DFT results

1. 4H-carborundum, Pt replacing Si (Pt_Si), 4H phase, h site of the Si sublattice, -1 charge state, spin moment 3 μB, excluding scattering by free carriers, isotropic average: PBEsol (partly with r2SCAN force constants) + T-matrix and Boltzmann transport (remark: the same calculation in r2SCAN missed its lab check on dopants that give free carriers; the defect's scattering is probably a little low; leaves out scattering by the defect's spin or reorientation; rough, as it's largely extrapolated to long waves; from a small supercell, whose images affect the defect strongly) phonon thermal conductivity at room temperature and a defect density of 1 × 10²¹ cm⁻³ 33.5 W m-1 K-1